DFT results

r2SCAN-D4//ωB97X-D3(BJ) predicts that the gas-phase electron-impact dissociative ionization e + CH2ClCH2Cl → CH2ClCHCl⁺ + H + 2e (parent molecule: 1,2-dichloroethane) has a thermochemical threshold at 0 K of 12.08 eV. harmonic transition-state theory on r2SCAN+rVV10//rev-vdW-DF2 gives the reaction Ru(dmbd)* → Ru(CH3C(CH2)C(CH2)CH2)* + H* on Al-terminated RuAl(100) (dmbd: 2,3-dimethylbutadiene) (remark: the same calculation in rev-vdW-DF2 missed its lab check on barriers; the barrier may be too low, as DFT didn't follow the whole path) a log10 of the forward rate constant in s⁻¹ at 200 °C of 4.4, a log10 of the forward rate constant in s⁻¹ at 300 °C of 5.8, a log10 of the forward rate constant in s⁻¹ at 400 °C of 6.9 and a log10 of the reverse rate constant in s⁻¹ at 300 °C, per site at unit coverages of 12.0. r2SCAN ΔSCF on r2SCAN+rVV10 geometries predicts that a C atom (in C4H12N, which has no bond to the surface; bonded to N and 3 C) of reacted tBuNH2 (turned into C4H12N (with H from the slab, with no bond to the surface)) on amorphous SiO2 bearing 4.1 OH groups per square nanometer (at a coverage of 0.69/nm²) (remark: not checked against measurements; one small patch, and a learned potential made the glass; the surface is metastable, as it has a lower form; other products may be lower) has a core-level C 1s binding-energy shift (relative to C bonded to N and 3 C in gaseous tBuNH2) of 1.00 eV, an initial-state part of the C 1s shift (relative to C bonded to N and 3 C in gaseous tBuNH2) of 1.70 eV and a final-state (screening) part of the C 1s shift (relative to C bonded to N and 3 C in gaseous tBuNH2) of -0.70 eV. transition-state theory on optB88-vdW//r2SCAN+rVV10 predicts that the reaction Ru(EtCp)2 → C14H17Ru* + H* (by C-H scission; Ru(EtCp)2 = bis(ethylcyclopentadienyl)ruthenium) at a full inhibitor layer of HCOOH (bound by HCOOH → CHO2* + ½ H2; 6.7 per nm²), less one molecule per cell, on bare Cu(111) surface (at a gas pressure of 10 Pa, in a 1.48 nm² simulation cell) (remark: not checked against measurements; an unconfirmed saddle; with estimated vibrations) has a kB T² d ln k/dT for the reaction from the adsorbed state at 250 °C of 1.80 eV, a base-10 logarithm of the unimolecular rate constant from the adsorbed state in s⁻¹ at 250 °C of -3.5, a log kb (base 10, backward reaction, s⁻¹) at 250 °C of 11.2 and a base-10 logarithm of the reactive sticking coefficient, 250 °C of -11.7. r2SCAN+rVV10 gives polar orthorhombic (Pca21) Hf0.5Zr0.5O2 with Mo on 12.5% of the cation sites and compensating vacancies on 6.25% of the cation sites (stress-free, one quasi-random Zr14Hf12Mo4O64 cell, single domain, axis 1 the long one and 3 along the polarization as counted from fluorite) (remark: not checked against measurements) a piezoelectric modulus e31 of -2.17 C/m2, a piezoelectric modulus e32 of -1.18 C/m2, a piezoelectric modulus e15 of -0.28 C/m2 and a piezoelectric modulus e24 of 0.27 C/m2. rev-vdW-DF2 predicts that the bond-breaking step that turns adsorbed CH3NH into adsorbed CH3N plus hydrogen adatom on Co/Si-terminated CoSi(100) (remark: this method missed its lab check) has an Ea from the adsorbed reactant of 1.43 eV. HSE06 + transition-state theory with r2SCAN prefactors predicts that H interstitial defect in a low-density amorphous InGaZnO4 network (5.24 g cm⁻³) (per-site values, averaged) (remark: a learned potential made the glass; not checked against measurements; in r2SCAN it would probably ionise first at some sites; a larger cell would probably lower r2SCAN's barrier at some sites) has a common logarithm of the jump frequency in s⁻¹, lowest-barrier step from H on a metal to a hydroxyl group, charge -1, 100 °C of -1.4, a common logarithm of the jump frequency in s⁻¹, lowest-barrier step from H on a metal to a hydroxyl group, charge -1, 250 °C of 2.8 and a common logarithm of the jump frequency in s⁻¹, lowest-barrier step from H on a metal to a hydroxyl group, charge -1, 400 °C of 5.1. HSE06-D3(BJ)//r2SCAN+rVV10 predicts that acetic acid adsorbed on a-Si3N4 with 4.3 NH2/nm² and 4.3 NH/nm² (1.16 nm² supercell) (remark: not checked against measurements; one patch of a glass that a learned potential made; the slab has a lower form) has a molecular adsorption energy (negative if bound) of -1.05 eV. r2SCAN+rVV10 gives defective WZ GaN ([V_cation] = 4.17% of cation sites, [V_N] = 4.17% of N sites, mutually compensating) (σ = 0, Ga46N46 cell, lowest unconstrained +P → −P path found for 48 f.u.) a transition-state cell volume normalized per cation site of 23.44 Å^3, a ratio of lattice constants c/a at the transition state of 1.652 and a calculated electronic band gap (at the transition state) of 1.10 eV. r²SCAN predicts that an O atom (bonded to 3 In and 1 Ga; 3.09 Å from the defect) at an O vacancy (charge 0; the missing O was bonded to 2 In and 2 Ga; nearest metals In at 1.9 Å, Ga at 2.2 Å, In at 2.3 Å, Ga at 2.4 Å and In at 2.9 Å) in amorphous 3:2:1 indium-gallium-zinc oxide (remark: not checked against measurements; a learned potential made the glass; with the core hole its sign may differ) has an initial-state chemical shift of the O 1s binding energy from its mean in the defect-free film of -0.03 eV and a change in the atom's initial-state O 1s binding energy on introducing the defect of -0.10 eV. one-shot HSE06 on r2SCAN+rVV10 orbitals and geometries gives an antipolar Pbca HfO2 (210) slab in vacuum (12 cation layers) (indexing cell: 10.0 × 5.2 × 5.0 Å, adsorbates: none) (remark: not checked against measurements; the k-mesh can miss a band edge) an energy from the valence band maximum to the vacuum level (average of both surfaces) of 6.66 eV, a mean electron affinity of the two faces of 1.41 eV and a calculated electronic band gap (counting any surface states) of 5.25 eV. r2SCAN + spin-orbit coupling predicts that BaPtAs2 [Cmcm] (r2SCAN structure, axes c < a < b) has an average carrier speed at the Fermi level of 6.24 ×10⁵ m/s. RPBE-D3//r2SCAN+rVV10 predicts that benzaldehyde adsorbed on Si0.5Ge0.5(100)-(2×1), with one H on each dimer atom (associative (non-dissociative) adsorption at 0.82 nm⁻²) (remark: not checked against measurements; one random arrangement of the alloy; at best metastable, as a reacted form is lower in r2SCAN+rVV10) has an electronic adsorption energy ΔE_ads, exothermic negative of -0.36 eV. PBE0-D3(BJ) predicts that gaseous [BEtCl2]2 has a B-C internuclear separation (center-ligand) of 1.553 angstrom, a B-Cl internuclear separation (center-ligand) of 1.756 angstrom, a central B atomic charge from intrinsic atomic orbitals of 0.23 e, a central-atom B charge from Bader charge analysis of 2.02 e and an intramolecular distance between the two central atoms of 3.836 angstrom. scalar-relativistic LDA predicts that a two-atom system of uncharged Si and S in free space (lowest electronic state found, classical scattering, repulsive part of the potential, vs. center-of-mass energy) (remark: not checked against measurements) has a diffusion cross section at 100 eV of 2.95 Å², a diffusion cross section at 300 eV of 1.58 Å², a diffusion cross section at 1000 eV of 0.720 Å² and a diffusion cross section at 3000 eV of 0.295 Å². ωB97M-V//ωB97X-D3(BJ) gives gaseous MgCl(OMe) (name: chloro(methoxo)magnesium) a Mg 3s character of the excess-electron orbital in the relaxed anion of 62 %, a Cl 3p character of the excess-electron orbital in the relaxed anion of 6 %, a fraction of the relaxed anion's excess-electron orbital outside the occupied free-atom shells of 26 % and an RMS radius of the excess-electron orbital in the relaxed anion of 2.3 angstrom. ωB97M-V/SMD//B3LYP-D4 predicts that the Si-C bond-breaking step in wet etching of low-k OSG (modeled by the Si(OH)3-CH3 cluster) by aqueous F⁻ (3 extra explicit H2O, [etchant] = 1 M, associative pathway) (remark: this method missed its lab check) has a complexation free energy at 25 °C (reactant complex minus separated reactants) of 5.5 kJ mol⁻¹, a G_rel of the 1st TS (forming Si–F bond, 25 °C, zero at separated reactants) of 55.9 kJ mol⁻¹, a G_rel of the intermediate (adduct, 25 °C, separated reactants as reference) of 49.3 kJ mol⁻¹, a ΔG_TS2 relative to the free reactants (Si-C breaking with H transfer, T = 25 °C) of 158.2 kJ mol⁻¹ and a ΔG of the product complex vs. separated reactants (25 °C) of -60.7 kJ mol⁻¹. PBE0-D3(BJ)//ωB97X-D3(BJ) predicts that the Au⁺ + S⁻ ion-pair channel in gas-phase electron–AuS collisions (remark: not checked against measurements; includes a large, rough spin-orbit shift) has a thermochemical threshold at 0 K of 9.96 eV. ωB97M-V//ωB97X-D3(BJ) gives the gas-phase dissociative ionization e⁻ + Ni(C2Me2)(CO)2 → Ni(CO)2⁺ + MeC≡CMe + 2 e⁻ (C2Me2: 2-butyne) (remark: not checked against measurements; far from the other functionals) a thermochemical threshold at 0 K of 8.71 eV. LAK on r2SCAN geometries gives an O atom (bonded to 4 In; 3.78 Å from the defect) at interstitial H (charge +1; as a hydroxyl; nearest metals In at 2.7 Å, In at 2.7 Å, In at 2.8 Å, In at 3.0 Å and In at 3.1 Å) in amorphous 4:1:1 indium-gallium-zinc oxide (remark: such values missed their lab check; a learned potential made the glass; the structure isn't a minimum in HSE06; includes a lasting rearrangement of the glass) an oxygen-17 quadrupolar coupling C_Q of -1.13 MHz. harmonic transition-state theory on optB88-vdW//rev-vdW-DF2 gives the reaction AlBrCl3* → AlCl3* + Br* on Al-terminated γ-TiAl(110) (remark: the same calculation in rev-vdW-DF2 missed its lab check on barriers) a log10 of the forward rate constant in s⁻¹ at 200 °C of 4.2, a log10 of the forward rate constant in s⁻¹ at 300 °C of 5.7, a log10 of the forward rate constant in s⁻¹ at 400 °C of 6.7 and a log10 of the reverse rate constant in s⁻¹ at 300 °C, per site at unit coverages of 2.1. PBEsol ΔSCF on r2SCAN+rVV10 geometries predicts that an O atom (bonded to Ru, and to Ti of the surface; one of 2 alike) of intact adsorbed RuO4 on O/TiN(111) (1 ML in bulk-continuation N sites, 1/3 of the O present as OH) (at a coverage of 1.08/nm²) (remark: not checked against measurements; an idealized termination; partly dissociated, with a bond stretched by over 18%; a bond of the surface opens) has an O 1s binding energy shift relative to O bonded to Ru in gas-phase RuO4 (work function of the adsorbate-free surface added) of -5.74 eV. optB88-vdW//rev-vdW-DF2 predicts that the reaction MoO(NH3)Cl2* → MoO(HCl)(NH2)Cl* on Mo/N-terminated β-Mo2N(001) (remark: the same calculation in rev-vdW-DF2 missed its lab check; only an estimate, as no saddle converged) has an Ea from the adsorbed reactant of 2.00 eV. CCSD(T) with measured sublimation enthalpies predicts that the reaction Ir(CH2CHCH2)3(g) + 51/2 O3(g) → Ir(s) + 9 CO2(g) + 51/2 O2(g) + 15/2 H2O(g) has a change in enthalpy on reaction, ΔH, at 298 K of -96.09 eV.